aqueous cleavage of the Si-H bond of Si-H at a corner of a ten-atom cage cut from silicon and capped with H, as on a (111) face (a cluster model of silicon) by HF, 3 further explicit waters, etchant at 1 mol/L, direct path with no adduct by B3LYP-D4/C-PCM (remark: this method missed its lab check) -> free-energy increase ΔG at 25 °C between the two states identified by ωB97M-V as setting the barrier 140.7 kJ/mol
wet-chemical Si-H bond oxidation by aqueous H2O2 in a Si(GeH3)3-H cluster representing SiGe, 3 further explicit waters, etchant at 1 mol/L, multistep oxidation by B3LYP-D4/C-PCM (remark: this method missed its lab check) -> free-energy increase ΔG at 25 °C between the two states identified by ωB97M-V as setting the barrier 139.3 kJ/mol
Si–N bond cleavage in the silicon nitride cluster model Si(NH2)3-NHSiH3 by HF with H3PO4 in aqueous solution, 3 further explicit waters, etchant at 1 mol/L, its parts already together, associative path by B3LYP-D4/C-PCM (remark: this method missed its lab check; probably overstates the barrier, as another protonated group would leave first; ωB97M-V's Si-N barriers are far below those from measured etch rates) -> free-energy increase ΔG at 25 °C between the two states identified by ωB97M-V as setting the barrier 88.0 kJ/mol
aqueous oxidation of the Ge-Si bond of GeH-Si at a corner of a ten-atom cage cut from silicon and capped with H, as on a (111) face, with Si elsewhere (a cluster model of SiGe) by H2O2, 3 further explicit waters, etchant at 1 mol/L, multistep oxidation by B3LYP-D4/C-PCM (remark: this method missed its lab check; ωB97M-V's barriers for Ge and SiGe are far above those from measured etch rates) -> free-energy increase ΔG at 25 °C between the two states identified by ωB97M-V as setting the barrier 126.1 kJ/mol
F⁻-mediated splitting of Sc(OH)F(H2O)-OSc(OH)2(H2O) (Sc2O3 model cluster) at its Sc–O bond under aqueous conditions, 3 further explicit waters, etchant at 1 mol/L, a path on which the metal first binds the new group by B3LYP-D4/C-PCM (remark: this method missed its lab check; the metal has fewer neighbors than in many solids, so may react far more easily than its film; the metal may hold too few waters; ωB97M-V's barriers on metals are below measured ones; forms with a further bridge, which can be much lower, were left out) -> free-energy increase ΔG at 25 °C between the two states identified by ωB97M-V as setting the barrier 50.1 kJ/mol
the aqueous cleavage of the Si-C bond of Si(OH)3-CH2SiH3 (a cluster model of SiC or SiCO) by OH⁻ with N(CH3)4⁺, 3 further explicit waters, etchant at 1 mol/L, its parts already together, associative path by B3LYP-D4/C-PCM (remark: this method missed its lab check) -> free-energy increase ΔG at 25 °C between the two states identified by ωB97M-V as setting the barrier 131.6 kJ/mol
aqueous cleavage of the Si-N bond of Si(OH)2-NH in the ring Si(OH)2NH(SiH2NH)2 (a cluster model of silicon nitride) by HF with H3O⁺, 3 further explicit waters, etchant at 1 mol/L, its parts already together, associative path by B3LYP-D4/C-PCM (remark: this method missed its lab check; ωB97M-V's Si-N barriers are far below those from measured etch rates) -> free-energy increase ΔG at 25 °C between the two states identified by ωB97M-V as setting the barrier 24.1 kJ/mol
the aqueous cleavage of the Si-N bond of Si(CH3)(OH)2-NHSiH3 (a cluster model of SiCN) by water (helped by H3PO4), 3 further explicit waters, etchant at 1 mol/L, associative path by B3LYP-D4/C-PCM (remark: this method missed its lab check; ωB97M-V's Si-N barriers are far below those from measured etch rates) -> free-energy increase ΔG at 25 °C between the two states identified by ωB97M-V as setting the barrier 41.8 kJ/mol
splitting of the Si–N linkage of Si(NHSiH3)(OSiH3)(OH)-NHSiH3 (a molecular model of silicon oxynitride) by a molecule of HF in aqueous media, 3 further explicit waters, etchant at 1 mol/L, associative path by B3LYP-D4/C-PCM (remark: this method missed its lab check; ωB97M-V's Si-N barriers are far below those from measured etch rates) -> free-energy increase ΔG at 25 °C between the two states identified by ωB97M-V as setting the barrier 50.7 kJ/mol
reaction of HF2⁻(aq) with the low-k SiOCH model cluster Si(OH)2F-CH3 that cleaves the Si–C bond, 3 further explicit waters, etchant at 1 mol/L, direct path with no adduct by B3LYP-D4/C-PCM (remark: this method missed its lab check) -> free-energy increase ΔG at 25 °C between the two states identified by ωB97M-V as setting the barrier 165.8 kJ/mol
Si–Si bond cleavage by water in the Si cluster model SiH2(OH)-SiH3 in the aqueous phase, 3 further explicit waters, in pure water, direct path with no adduct by B3LYP-D4/C-PCM (remark: this method missed its lab check) -> free-energy increase ΔG at 25 °C between the two states identified by ωB97M-V as setting the barrier 113.3 kJ/mol
aqueous cleavage of the B-O bond of [B(OH)F2-OSiH3]⁻ (a cluster model of borosilicate glass) by water, 3 further explicit waters, in pure water, dissociative path by B3LYP-D4/C-PCM (remark: this method missed its lab check; rough, as its top isn't a saddle) -> free-energy increase ΔG at 25 °C between the two states identified by ωB97M-V as setting the barrier 97.9 kJ/mol
Si(NHSiH3)3-NH2 + H2O reaction in aqueous solution (H2PO4⁻-assisted Si–N cleavage, silicon nitride cluster model), 3 further explicit waters, etchant at 1 mol/L, associative path by B3LYP-D4/C-PCM (remark: this method missed its lab check; ωB97M-V's Si-N barriers are far below those from measured etch rates) -> free-energy increase ΔG at 25 °C between the two states identified by ωB97M-V as setting the barrier 55.1 kJ/mol
wet-chemical oxidation of silicon by an aqueous HF/H2O2 mixture as modeled at the Si-Si bond of the Si(OH)3-SiH3 cluster, 3 further explicit waters, etchant at 1 mol/L, its parts already together, multistep oxidation by B3LYP-D4/C-PCM (remark: this method missed its lab check) -> free-energy increase ΔG at 25 °C between the two states identified by ωB97M-V as setting the barrier 76.7 kJ/mol
aqueous oxidation of the Si-Si bond of SiH-Si at a corner of a ten-atom cage cut from silicon and capped with H, as on a (111) face (a cluster model of silicon) by HO2⁻, 3 further explicit waters, etchant at 1 mol/L, multistep oxidation by B3LYP-D4/C-PCM (remark: this method missed its lab check) -> free-energy increase ΔG at 25 °C between the two states identified by ωB97M-V as setting the barrier 58.6 kJ/mol
Cl⁻-mediated splitting of Sn(OH)3-OSn(OH)3 (SnO2 model cluster) at its Sn–O bond under aqueous conditions, 3 further explicit waters, etchant at 1 mol/L, a path on which the metal first binds the new group by B3LYP-D4/C-PCM (remark: this method missed its lab check; the metal has fewer neighbors than in many solids, so may react far more easily than its film; the metal may hold too few waters; ωB97M-V's barriers on metals are below measured ones; forms with a further bridge, which can be much lower, were left out) -> free-energy increase ΔG at 25 °C between the two states identified by ωB97M-V as setting the barrier 44.5 kJ/mol
Si–C bond cleavage in the SiC or SiCO cluster model SiF3-CH2SiH3 by HF in aqueous solution, 3 further explicit waters, etchant at 1 mol/L, associative path by B3LYP-D4/C-PCM (remark: this method missed its lab check) -> free-energy increase ΔG at 25 °C between the two states identified by ωB97M-V as setting the barrier 153.7 kJ/mol
Si-Ge oxidation reaction of SiH2(OH)-Ge(SiH3)3 (a molecular model of SiGe) with aqueous peroxyacetic acid, 3 further explicit waters, etchant at 1 mol/L, multistep oxidation by B3LYP-D4/C-PCM (remark: this method missed its lab check; ωB97M-V's barriers for Ge and SiGe are far above those from measured etch rates) -> free-energy increase ΔG at 25 °C between the two states identified by ωB97M-V as setting the barrier 68.3 kJ/mol
aqueous cleavage of the In-O bond of In(OH)2(H2O)-OGa(OH)2(H2O) (a cluster model of an oxide of In, Ga, Zn or Sn, such as IGZO or ITO) by H3PO4, 3 further explicit waters, etchant at 1 mol/L, a path on which the metal first binds the new group by B3LYP-D4/C-PCM (remark: this method missed its lab check; the metal has fewer neighbors than in many solids, so may react far more easily than its film; the metal may hold too few waters; ωB97M-V's barriers on metals are below measured ones; forms with a further bridge, which can be much lower, were left out) -> free-energy increase ΔG at 25 °C between the two states identified by ωB97M-V as setting the barrier 44.9 kJ/mol
wet-etch step in which H3PO4 in water breaks the W-O bond of the WO3 cluster model WO2(OH)-OWO2OH, 3 further explicit waters, etchant at 1 mol/L, a path on which the metal first binds the new group by B3LYP-D4/C-PCM (remark: this method missed its lab check; rough, as its top isn't a saddle; the metal has fewer neighbors than in many solids, so may react far more easily than its film; the metal may hold too few waters; ωB97M-V's barriers on metals are below measured ones; forms with a further bridge, which can be much lower, were left out) -> free-energy increase ΔG at 25 °C between the two states identified by ωB97M-V as setting the barrier 16.0 kJ/mol
F⁻-mediated splitting of Si(OH)F2-OSiH3 (SiO2 model cluster) at its Si–O bond under aqueous conditions, no further explicit waters, etchant at 1 mol/L, associative path by B3LYP-D4/C-PCM (remark: this method missed its lab check; with so few waters the separated reactants lie too high, so the etchant seems too reactive) -> free-energy increase ΔG at 25 °C between the two states identified by ωB97M-V as setting the barrier 94.3 kJ/mol
hydrolytic Si–N scission by the acid H3O⁺(aq) in a Si(OH)3-NH2 cluster representing silicon nitride, 6 further explicit waters, etchant at 1 mol/L, associative path by B3LYP-D4/C-PCM (remark: this method missed its lab check; ωB97M-V's Si-N barriers are far below those from measured etch rates) -> free-energy increase ΔG at 25 °C between the two states identified by ωB97M-V as setting the barrier 19.4 kJ/mol
aqueous cleavage of the Si-Si bond of Si(OSiH3)(SiH3)(OH)-SiH3 (a cluster model of silicon with oxygen) by OH⁻, 3 further explicit waters, etchant at 1 mol/L, associative path by B3LYP-D4/C-PCM (remark: this method missed its lab check) -> free-energy increase ΔG at 25 °C between the two states identified by ωB97M-V as setting the barrier 57.9 kJ/mol
Zr–O bond cleavage by F⁻ in the zirconium silicate cluster model Zr(OH)3-OSi(OH)3 in aqueous solution, 3 further explicit waters, etchant at 1 mol/L, a path on which the metal first binds the new group by B3LYP-D4/C-PCM (remark: this method missed its lab check; the metal has fewer neighbors than in many solids, so may react far more easily than its film; the metal may hold too few waters; ωB97M-V's barriers on metals are below measured ones; forms with a further bridge, which can be much lower, were left out) -> free-energy increase ΔG at 25 °C between the two states identified by ωB97M-V as setting the barrier 46.6 kJ/mol